First-principles data

r2SCAN meta-GGA gives HfTa3B4 in #25 an abs. cross section per particle volume (small sphere in water, 400–700 nm) of 14 μm²/μm³ and an abs. cross section per particle volume (small sphere in water, 700–1350 nm) of 4.7 μm²/μm³. r²SCAN+U predicts that CrO(PO4) in #9 has a m*_DOS (electrons) of 23 m₀, an effective DOS N_c (T = 300 K) of 2.8e+21 cm⁻³, an energy separation to the next conduction band of the same spin of 0.00 eV, a hole effective mass of 4.2 m₀, a valence band DOS mass of 3.8 m₀ and a 300 K effective density of valence-band states N_V of 1.9e+20 cm⁻³. r2SCAN meta-GGA predicts that Pd8AuTe2 in #12 has an avg. Bader charge (Pd) of -0.07 e, an avg. Bader charge (Au) of -0.20 e and an avg. Bader charge (Te) of 0.37 e. r²SCAN+rVV10 predicts that AuGe2Te4 in #111 has a total DOS at the Fermi energy calculated with SOC of 0.48 per eV per atom. r2SCAN meta-GGA gives LaPd8Au4 in I4/mmm a total DOS at the Fermi energy calculated with SOC of 0.58 per eV per atom. r²SCAN+rVV10 gives Sr6Si2NCl in #225 a computed bandgap energy of 0.29 eV. r2SCAN meta-GGA gives KNa4SbO5 in #12 a formation enthalpy of -1.64 eV/atom. r2SCAN meta-GGA predicts that VNi2 in #63 has an elastic tensor component C11 of 290 GPa, an elastic tensor component C12 of 187 GPa, an elastic tensor component C13 of 200 GPa, an elastic tensor component C22 of 303 GPa, an elastic tensor component C23 of 176 GPa and an elastic tensor component C33 of 286 GPa. r²SCAN+rVV10 predicts that C18H28N2Si2 in #2 has an average volume per atom of 9.0 Å^3/atom. r²SCAN+rVV10 gives Y2InAs in #63 an Y 4d projected DOS at the Fermi level (states/eV per Y atom) of 0.80, an In 5s projected DOS at the Fermi level (states/eV per In atom) of 0.019, an In 5p projected DOS at the Fermi level (states/eV per In atom) of 0.40, an As 4s projected DOS at the Fermi level (states/eV per As atom) of 0.001 and an As 4p projected DOS at the Fermi level (states/eV per As atom) of 0.053. r2SCAN meta-GGA gives MoP2O6(P2O7) in P212121 an average Bader volume of Mo of 8.4 Å3, an average Bader volume of P of 3.0 Å3 and an average Bader volume of O of 16.1 Å3. r²SCAN+rVV10 predicts that AlSiSe in R-3m has a m_e* of 0.60 m₀. r2SCAN meta-GGA gives La6C2NCl3 in #12 an absorptive part ε_2 of the interband dielectric function averaged from 800 to 2500 nm of 13. r2SCAN meta-GGA gives CaPd3O4 in #223 a shear modulus of elasticity of 61.1 GPa, an elastic modulus (E) of 165 GPa, a Poisson's ratio ν of 0.35, a crystal density of 7.35 g/cm^3, a bulk modulus of 184 GPa and a universal anisotropy index (5G_V/G_R + K_V/K_R − 6) of 0.27. r2SCAN meta-GGA predicts that Sr3Zn3In2 in #63 has a hyperbolic bandwidth of 0.00 eV and an absorptive part ε_2 of the interband dielectric function averaged from 800 to 2500 nm of 32. r²SCAN shifted to the HSE06 gap predicts that EuClF in #129 has a static refractive index n(0) of 1.73, an electronic dielectric constant of 2.99, an index of refraction n for 589 nm light of 1.77, a birefringence in the long-wavelength limit of 0.006, a Δn at 589 nm of 0.006 and a V_d of 22. r²SCAN+U gives Ti15VO24 in #1 an elastic tensor component C11 of 275 GPa, an elastic tensor component C12 of 137 GPa, an elastic tensor component C13 of 154 GPa, an elastic tensor component C22 of 314 GPa, an elastic tensor component C23 of 152 GPa and an elastic tensor component C33 of 276 GPa. r2SCAN meta-GGA gives Mn2Ni3Ge in #166 a principal component of the electric field gradient at the manganese site of -2.01 ×10²¹ V/m², an EFG asymmetry parameter η at the Mn site of 0.00, a magnitude of the Mn quadrupole coupling constant of 16.1 MHz, a max. NQR freq. (Mn) of 4.82 MHz, a principal component of the electric field gradient at the nickel site of -3.63 ×10²¹ V/m² and an EFG asymmetry parameter η at the Ni site of 0.56. r2SCAN meta-GGA predicts that MgSiO3 post-perovskite has a band-gap shift per unit pressure of 59.2 meV/GPa, a computed volumetric deformation potential of the energy gap of -13.2 eV, a computed direct band gap deformation potential ∂E_g,dir/∂ln V of -13.2 eV and a bulk modulus of 223 GPa. Experimentally, it has a bulk modulus of 205.4 GPa (post-perovskite, zero-pressure value from equation-of-state fit to high-pressure data, laser-heated diamond anvil cell). r²SCAN with spin–orbit coupling gives NaGe in #14 a valence-band spin-splitting energy of 0.00 meV, a valence-band spin-splitting constant of 0.00 eV Å, a conduction-band spin splitting of 0.00 meV and a conduction-band spin-splitting coefficient α of 0.00 eV Å. r²SCAN with spin–orbit coupling predicts that Th(C2O4)2·2H2O in C2/c has a valence-band spin-splitting energy of 0.00 meV, a valence-band spin-splitting constant of 0.00 eV Å, a conduction-band spin splitting of 0.00 meV and a conduction-band spin-splitting coefficient α of 0.00 eV Å. r2SCAN meta-GGA gives TiOs3Be8 in P3m1 an absorptive part ε_2 of the interband dielectric function averaged from 800 to 2500 nm of 36. r2SCAN meta-GGA gives LaYGe in #139 a real part of the dielectric constant at a wavelength of 633 nm of 2.0 and an imaginary part of the dielectric function at 633 nm of 19. r2SCAN meta-GGA gives Li2CdSiO4 in #31 a principal component of the electric field gradient at the lithium site of 0.032 ×10²¹ V/m², an EFG asymmetry parameter η at the Li site of 0.04, a magnitude of the Li quadrupole coupling constant of 0.030 MHz, a max. NQR freq. (Li) of 0.015 MHz, a principal component of the electric field gradient at the cadmium site of -7.61 ×10²¹ V/m² and an EFG asymmetry parameter η at the Cd site of 0.47.